Computed values

orthorhombic Hg3Ag (space group No. 25) was studied in GGA-PBEsol, where its density of states within about 0.2 eV of the Fermi level equals 0.274 states/eV per atom, its mean Fermi velocity equals 11.02 10⁵ m/s, its shear modulus (Hill average) equals 5.06 GPa, its Young's modulus (Hill average) equals 14.73 GPa, its Poisson's ratio (Hill average) equals 0.455 and its longitudinal speed of sound in a polycrystal equals 2.072 km/s. trigonal SnPt2S4Se2 (space group No. 156) was studied in rev-vdW-DF2 (remark: doubtful: the gap is so narrow that the bands may be inverted), where its mean electron effective mass equals 0.50 electron masses. Within OFR2, FePdS2 (space group P-6m2) (on the lattice of VPdS2) is found to have a net magnetic moment of 0.52 μB per atom. Within PBEsol+SOC, orthorhombic Mg3MnO4 (space group No. 47) is found to have a net magnetic moment of 0.00 μB per atom. monoclinic SnPtSSe3 (space group No. 8) was studied in HSE06+BSE, where its median energy of the optical transitions equals 3.558 eV. Within DD-RSH-CAM, rhombohedral ZnSnBr6 (space group No. 148) is found to have a computed smallest direct gap of 2.187 eV. Within SevenNet-l3i5 (machine-learned potential), trigonal CdGeTeO6 (space group No. 149) (remark: without LO-TO splitting) is found to have a highest zone-center phonon frequency of 667 cm⁻¹. orthorhombic Li6TaBiO8 (space group No. 42) (-1% uniaxial strain parallel to [010]) was studied in M06-HF, where its computed smallest direct gap equals 10.26 eV. rhombohedral RuCo3Ni (space group No. 160) was studied in PBEsol+DMFT, where its computed band gap equals 0.00 eV. Within PET-OMAD-S (machine-learned potential), Ga2B2N3As (space group R3m) (remark: without LO-TO splitting) is found to have a highest zone-center phonon frequency of 1096 cm⁻¹. Within HSE06 hybrid DFT, tetragonal Li2HgBr4 (space group No. 82) is found to have a computed band gap of 3.70 eV. Within r2SCAN meta-GGA, Pd3Cu3Au2 (space group Cmmm) (+2% biaxial strain in the (001) plane, other dimensions held) is found to have a density of states within about 0.2 eV of the Fermi level of 0.413 states/eV per atom and a mean in-plane stress, positive in tension of 6.257 GPa. orthorhombic InSb (space group No. 63) was studied in DFT-LDA (remark: doubtful: it includes the strain energy of another functional's geometry), where its energy relative to the C2/m structure equals -89.18 meV/atom. Within GGA-PBEsol, tetragonal WZnAl2 (space group No. 119) is found to have a density of states within about 0.2 eV of the Fermi level of 0.142 states/eV per atom, a shear modulus (Hill average) of 109.9 GPa, a Young's modulus (Hill average) of 268.0 GPa, an elastic constant C11 of 274.1 GPa, an elastic constant C12 of 136.2 GPa and an elastic constant C13 of 76.10 GPa. Within DFT-LDA, tetragonal Fe2Ir2Co2GaSi (space group No. 115) is found to have a formation energy of -0.27 eV per atom. Within r2SCAN-L, tetragonal TiRhAgAl (space group No. 119) (lattice parameters set to TiCoAgAl values) is found to have a computed band gap of 0.00 eV. Within PET-MAD-S 1.6 (machine-learned potential), Pb2GeSi (space group R3m) is found to have a shear modulus (Hill average) of 14.73 GPa, a Young's modulus (Hill average) of 39.79 GPa, an elastic constant C11 of 64.76 GPa, an elastic constant C12 of 29.20 GPa, an elastic constant C13 of 39.35 GPa and an elastic constant C33 of 55.87 GPa. tetragonal FeCo8 (space group No. 139) (+1% uniaxial strain parallel to [100]) was studied in PET-OMat-S (machine-learned potential), where its volume equals 11.0 Å³ per atom. Within DFT-LDA, monoclinic CH7N7O4 (space group No. 7) (under biaxial strain of -2% in the (001) plane) (remark: doubtful) is found to have a hole mass (harmonic mean over directions) of 3.818 m_e. Within PET-OMat-S (machine-learned potential), Fe5Ga (space group P4/mmm) (on the lattice of Fe5Si) is found to have a shear modulus (Hill average) of 73.89 GPa, a Young's modulus (Hill average) of 186.8 GPa, an elastic constant C11 of 163.0 GPa, an elastic constant C12 of 98.37 GPa, an elastic constant C13 of 118.7 GPa and an elastic constant C33 of 213.4 GPa. Within HSE06 hybrid DFT, tetragonal WO2Br2 (space group No. 123) is found to have a computed band gap of 0.84 eV. K2ZrPoO6 (space group Fm-3m) was studied in GGA-PBEsol, where its mean electron effective mass equals 0.33 electron masses. Within rVV10, hexagonal Nb2VMn3 (space group No. 194) (120° spin structure) (remark: doubtful) is found to have a volume of 13.9 Å³ per atom. Within HSE06 hybrid DFT, monoclinic ordered Mg0.625Zn0.375S (space group No. 6) is found to have a density of 2.759 g/cm³, a mean distance to the nearest neighbour of 2.390 Å, a lattice constant a of 6.840 Å, a lattice constant b of 3.940 Å, a lattice constant c of 13.03 Å and a β of the conventional cell of 100.1 °.